Computed values

When interstitial H in the near-interface region of the Al2O3/Al0.25Ga0.75N(0001) system (5.1 Å into the amorphous Al2O3 from interface 1, the Ga face, (0001), of Al0.25Ga0.75N against Al2O3, bonded to 1 O at charge +1, bonded to 2 Al at charge -1) is calculated with r²SCAN (remark: one site in one model; a metastable level in HSE06; the H stays a proton, with its electrons on the stack's own atoms; its depth differs with its charge; the same calculation in HSE06 missed its lab check), the (0/-1) charge transition level above the VBM of Al0.25Ga0.75N is 0.93 eV.